With r2SCAN+SOC, we obtain for the (110) face of tetragonal MgLa2 intermetallic (P4/mmm) (10.6 Å thick) a workfunction of 3.0 eV.
With hybrid DFT (HSE06), we obtain for the (110) face of tetragonal Mg3Sc4Cu intermetallic (P4/mmm) (9.2 Å thick) a workfunction of 3.5 eV.
With hybrid DFT (HSE06), we obtain for the (110) face of tetragonal Pt5Pd intermetallic (P4/mmm) (7.8 Å thick) a workfunction of 5.5 eV.
Calculations on the (10-10) face of hexagonal CrIr5 intermetallic (P-62m) (12.2 Å thick) with DFT (r2SCAN) (remark: doubtful: the cells may be in different spin or electronic states, so their differences needn't come from the stated change) yield a workfunction of 5.0 eV.
Calculations on the (11-20) face of trigonal Ba2MgSn6 intermetallic (P-3m1) (10.4 Å thick) with r2SCAN+D3(BJ)-ATM yield a workfunction of 4.0 eV.
Calculations on a (001) film of Y5AuTe4 (about 9 Å thick (on the ordered crystal's own axes), with Sc for the outermost Y) with HISS (remark: doubtful: this k-mesh is coarse for a metal) yield a workfunction of 3.2 eV.
Calculations on a (010) thin film of Nb3Ru intermetallic (≈9-Å-thick layer, film plane {110} in the underlying cubic frame, outermost Nb exchanged for Ta) with DFT (LDA) yield a workfunction of 4.8 eV.
With HISS+SOC, we obtain for the (11-20) face of rhombohedral LaIrAl2 intermetallic (R3m) (6.5 Å thick) a workfunction of 3.8 eV.